crystal & symmetry & case & functional & result \\
\hline
AgHg6InSi4O4F24 & C2 & - & r²SCAN & cell volume per atom 12 Å³ per atom \\
Ti2Fe3Al & R-3m & - & PBEsol & magnetization M 0.5 μ_B/atom \\
CsLiCl2 & P4/nmm & - & PBE0 & cell volume per atom 29 Å³ per atom \\
TaV2In & R-3m & - & r²SCAN & magnetization M 0.0 μ_B/atom \\
YTiO3 & Cc & - & r2SCAN+U & energy of the lowest non-altermagnetic order relative to the lowest altermagnetic order -3.8 meV per magnetic atom \\
Li3InP2 & I-42d & - & r²SCAN & mass density 3.03 g/cm³; signed distance to the hull of all other phases (positive above) -54 meV/atom; cohesion energy 3.03 eV atom⁻¹ \\
CoBe2Si & Fm-3m & - & r²SCAN & mass density 4.81 g/cm³; signed distance to the hull of all other phases (positive above) 271 meV/atom; cohesion energy 4.24 eV atom⁻¹; density of states at the Fermi level 0.32 per eV per atom \\
ordered Mg0.5Zn2.5Ir & Pmm2 & - & r²SCAN & cell volume per atom 15 Å³ per atom \\
TaFe3 & R-3m & double counting: fixed, kelvin: 600 & r2SCAN+DMFT at 600 K with a fixed double counting, paramagnetic & DMFT-calculated electronic gap of the paramagnet 0.0 eV; maximum persistent local magnetic moment along one axis in the paramagnetic state (DMFT) 2.28 μB; largest equal-time local moment along one axis in DMFT 2.61 μB \\
CsNa2LaBi2 & Pmmn & - & r²SCAN & enthalpy of formation -0.7 eV atom⁻¹ \\
NaLi2Ni(CO3)(PO4) & P2_1 & - & r2SCAN+U & calculated Eg^dir 4.30 eV \\
GaV2O4 & I4_1/amd & - & r2SCAN+U & G 73 GPa; elastic modulus 195 GPa \\
SrMnO2 & P3m1 & - & r2SCAN+U & G 32 GPa; elastic modulus 87 GPa \\
W5Ge3 & I4/mcm & - & r²SCAN & magnetization M 0.0 μ_B/atom \\
Hf3N & P2/m & - & r²SCAN & magnetization M 0.0 μ_B/atom \\
Zr4V5Mo3 & P-6m2 & - & r²SCAN & G 28 GPa; elastic modulus 79 GPa \\